Computed values

HSEsol gives ReWMo<sub>3</sub>S<sub>9</sub>Te in Cm (remark: doubtful: it includes the strain energy of another functional's geometry) a mixing enthalpy with respect to Cm Mo<sub>4</sub>ReS<sub>9</sub>Te and Cm W<sub>4</sub>ReS<sub>9</sub>Te of -3.291 meV per atom.
MACE-MPA-0 (machine-learned potential) predicts that ReW<sub>3</sub>MoS<sub>9</sub>Te in Cm (remark: doubtful: it includes the strain energy of another functional's geometry) has a mixing enthalpy with respect to Cm Mo<sub>4</sub>ReS<sub>9</sub>Te and Cm W<sub>4</sub>ReS<sub>9</sub>Te of 5.218 meV per atom.